DFT results

crystal & system & method & remark & result \\
\hline
amorphous HfO$_{2}$ with 6.7 OH per 100 Å² of surface & reaction [C4H9S]* + HfCp(OMe)3 → OMe* + [C4H9S]Hf(C5H5)(OMe)2 (HfCp(OMe)3 = (cyclopentadienyl)trimethoxohafnium) at a full inhibitor layer of butanethiol (bound by BuSH + OH* → C4H9S* + H2O; 3.3 per nm²), 1.19 nm² supercell, gas pressure 10 Pa & transition-state theory on ωB97M-V//r2SCAN+rVV10 & not checked against measurements; from a constrained structure, not a true saddle; in the adsorbed product the ligand only bridges to the surface; one patch of a glass that a learned potential made; with estimated vibrations & log10 of the net rate per site in s⁻¹ at 150 °C, ignoring competing reactions 1.7; log10 of the net rate per site in s⁻¹ at 250 °C, ignoring competing reactions 0.0; log10 of the net rate per site in s⁻¹ at 350 °C, ignoring competing reactions -1.1 \\
Cp2MoH2-exposed amorphous SiO$_{2}$ (4.1 OH·nm⁻²) carrying O-MoH(C$_{5}$H$_{5}$)$_{2}$* from reaction with O-H*, with H$_{2}$ released & reaction MoH(C5H5)2* + H2 → MoH2(C5H5)2* + H* (with that H on an atom that held the fragment, and then MoC10H12 leaves to the gas), 1.45 nm² supercell, gas pressure 10 Pa & transition-state theory on r2SCAN+rVV10 & not checked against measurements; an approximate top, which may be no true saddle; an upper limit; one patch of a glass that a learned potential made; the precursor's own reaction is doubtful; the slab has a lower form & log10 of the net rate per site in s⁻¹ at 150 °C, ignoring competing reactions -10.2; log10 of the net rate per site in s⁻¹ at 250 °C, ignoring competing reactions -7.6; log10 of the net rate per site in s⁻¹ at 350 °C, ignoring competing reactions -5.8; log10 of the net rate per site in s⁻¹ at 450 °C, ignoring competing reactions -4.5 \\
clean TiN(100) surface & reaction Ru(tmm)(CO)3 → Ru(tmm)(CO)2* + CO* (Ru(tmm)(CO)3 = tricarbonyl(trimethylenemethane)ruthenium) at a full inhibitor layer of diethyl sulfide (bound by Et2S → C2H5S* + C2H5*; 2.2 per nm²), less one molecule per cell,, 1.78 nm² supercell, gas pressure 10 Pa & transition-state theory on optB88-vdW//r2SCAN+rVV10 & not checked against measurements; from a constrained structure, not a true saddle; the product can fall back, so it assumes a further step that takes 1 s; with estimated vibrations & log10 of the net rate per site in s⁻¹ at 150 °C, ignoring competing reactions -2.5; log10 of the net rate per site in s⁻¹ at 250 °C, ignoring competing reactions -4.6; log10 of the net rate per site in s⁻¹ at 350 °C, ignoring competing reactions -6.0 \\